Computed values

According to PET-OMat-S+D3(BJ) (machine-learned potential), In3Al2P2As3 [Imm2, #44] has a Debye temperature Θ_D from the average sound velocity of 303.3 K.
At the MS-B86bl level, potassium incorporated on the titanium sublattice in TiO$_2$-II [Pbcn, orthorhombic] (1 out of 8) shows a total spin moment per cell of 3 μ_B and a max. atomic spin moment m_s of 0.718 μ_B.
According to DFT-HSE06, HgZn4S4Se [Imm2, #44] has a computed band gap E_g of 2.17 eV.
At the DFT-HSE06 level, the (101) surface of Hf3Zn2 [P4/mmm, #123] (slab thickness = 6.3 Å) (remark: doubtful: it includes the strain energy of another functional's geometry) shows a surface energy σ of 1.97 J m⁻².
According to DFT-PBEsol, the (010) surface of AuAsTe [Cm] (10.0 Å film) has an E_vac − E_F of 4.74 eV.
According to BEEF-vdW, the (110) surface of full-Heusler ZrNi2Sn (slab thickness = 6.6 Å) has an E_vac − E_F of 4.29 eV.
According to DFT (LDA), the point defect Sn_Zn in Ti4AuZnC2 [P-6m2, #187] (1-in-4 replacement) (remark: doubtful: it includes the strain energy of another functional's geometry) has a substitution energy of -1.50 eV.
According to optB88-vdW, the point defect V_C^{0} (next to 4 Si) in SnSi4C [Cm, #8] (36-atom cell, μ_i = μ_i(pure element)) (remark: doubtful: it includes the strain energy of another functional's geometry) has a ΔE_f of 0.20 eV.
At the DFT-r2SCAN level, the (100) surface of LaYbO3 [Pnma] (6.0 Å film) (remark: 4f levels left out) shows a CBM depth below vacuum of 2.05 eV.
According to DFT-r2SCAN, the point defect Br_O (site 3 of 3) in beta-trilithium phosphate [Pmn21, #31] (1-in-16 replacement) has a substitution energy of 6.54 eV.
At the HSE12s level, a freestanding sheet of LuOBr (lutetium oxide bromide) shows an ionization potential (IP) of 8.14 eV.
According to DFT-PBEsol, Rb3RhClF5 [Cm] has a direction-averaged optical dielectric constant of 2.201 and a directionally averaged long-wavelength refractive index of 1.484.
At the DFT-PBEsol level, the point defect V_Mn^{0} in MnRuFeAl [R3m, #160] (32-atom simulation cell) shows a spin polarization P close to the Fermi level of -26.96 %, a total spin moment per cell of 1.938 μ_B and a max. atomic spin moment m_s of 2.448 μ_B.
At the BEEF-vdW level, the (11-20) surface of SrCa2Mg2Ga2 [R-3m] (9.7 Å film) shows a N(E) within ~0.2 eV of E_F of 0.612 states/eV per atom.
At the DFT-HSE06 level, the (100) surface of Rb2RuCl4Br2 [I4/mmm] (3.6 Å film) shows a CBM depth below vacuum of 5.07 eV.
According to DFT (LDA), the (001) surface of Tl2HgGeTe4 [I-42m, #121] (slab thickness = 10.5 Å) has a computed band gap E_g of 0.00 eV.